DFT results

1. one additional N atom incorporated in an amorphous Ti37Al27C36 matrix, in one cell, at the highest saddle of the easiest endless path, with nearby atoms Al 1.81, Al 1.89, Ti 1.89 Å away: DFT (r2SCAN) (remark: a learned potential made the glass) Bader charge of N -2.08 e, rough partial volume of N 6.2 Å³, largest displacement of a host atom (one of Al) 0.40 Å
2. wurtzite-type AlN with lanthanum substituted on 8.33% of the cation sites, (0001) film, biaxial strain ε = +1%, one Al44La4N48 quasirandom cell, lowest-lying unconstrained +P to −P path found, 48 f.u.: r²SCAN+rVV10 (remark: not checked against measurements) switching barrier 58.0 meV per formula unit
3. amorphous In-Ga-Zn oxide (In:Ga:Zn = 2:1:1), Ga atom (bonded to 4 O; 3.45 Å from the defect) at interstitial H (charge -1; as a hydroxyl; nearest metals In at 2.8 Å, In at 2.8 Å, In at 2.9 Å, In at 3.0 Å and In at 3.1 Å): LAK on r²SCAN geometries (remark: such values missed their lab check; a learned potential made the glass; it may ionize in a larger cell; metals trap two of the electrons, and in HSE06 such forms are almost never as stable as charge +1; includes a lasting rearrangement of the glass) quadrupole coupling C_Q of ⁷¹Ga 25.2 MHz
4. Na/Sc co-doped zinc-blende ZnO (4.17% Na and 4.17% Sc, as fractions of cation sites), unstressed, disorder represented by a single Zn44Na2Sc2O48 quasirandom cell: r²SCAN+rVV10 (remark: not checked against measurements) energy relative to the wurtzite phase 31.0 meV per formula unit
5. the hcp Ru(0001) / Ta-terminated CuAl2-type Ta2Si(110) junction, listed from the bottom up, matched at 13:4 surface cells, strained by up to 1.8%, each crystal's close-packed rows turned from the last one's by 15°: DFT (r2SCAN) (remark: this method missed its lab check; an idealized interface; a lower structure may exist) work of adhesion (between the lower Ru and the upper Ta2Si) 4.43 J/m²
6. vacant O site in amorphous Ga–Zn oxide (Ga:Zn = 2:1), structure 1, 168 atoms per cell: HSE06 (relaxed in HSE06) (remark: a learned potential made the glass; not checked against measurements; the RPA puts such levels lower in energy) transition level below conduction band (+2/0, between each charge's most stable site) 0.20 eV
7. random hcp Ru0.667Ir0.333 alloy: DFT (r2SCAN) lattice constant a 2.718 Å, lattice constant c 4.293 Å, mean Ir-Ir bond length 2.701 Å, mean Ir-Ru bond length 2.693 Å, mean Ru-Ru bond length 2.681 Å
8. bare tungsten(110), reaction [C5H14NSi]* + HfCp2Me2 → Me* + [C5H14NSi]Hf(C5H5)2Me* (HfCp2Me2 = bis(cyclopentadienyl)dimethylhafnium) at a full inhibitor layer of (dimethylamino)trimethylsilane (bound by SiMe3(NMe2) → SiC5H14N* + ½ H2; 2.0 per nm²), 1.48 nm² supercell, gas pressure 10 Pa: transition-state theory on r²SCAN+rVV10 (remark: not checked against measurements; from a constrained structure, not a true saddle; other bonds change too; with estimated vibrations) log10 of the reverse rate constant in s⁻¹ (250 °C) -0.6
9. gaseous WOCl4(OMe2), name: tetrachloro(dimethyl ether)oxotungsten: ωB97M-V//ωB97X-D3(BJ) change in the cation's energy on relaxing from the neutral's geometry -0.98 eV, change in the anion's energy on relaxing from the neutral's geometry -0.26 eV
10. reaction TiCl* + H* → Ti* + HCl* on Si-terminated C54-TiSi2(111): r²SCAN+rVV10//rev-vdW-DF2 (remark: the same calculation in rev-vdW-DF2 missed its lab check) activation barrier from the separately adsorbed reactants 2.28 eV
11. Al(CH3CH(CH2)CH3)Cl2 adsorbed on Al-terminated Al3Ta(110): rev-vdW-DF2 (remark: this method missed its lab check on binding energies) harmonic free energy of adsorption at 10 Pa (200 °C) -0.75 eV, harmonic free energy of adsorption at 10 Pa (300 °C) -0.46 eV, harmonic free energy of adsorption at 10 Pa (400 °C) -0.18 eV
12. L12 Al3Sc(111) / 6 atomic planes of rock-salt TiN(001) / L12 Al3Sc(111) junction, in bottom-up order, commensurate supercell of 3:10:3 surface cells, at most 2.3% strain, no twist between close-packed rows, electrodes mutually aligned: DFT (r2SCAN) (remark: an idealized interface) net Bader charge per area of the lower Al3Sc 1.0 e/nm², net Bader charge per area of the TiN -1.6 e/nm², net Bader charge per area of the upper Al3Sc 0.6 e/nm²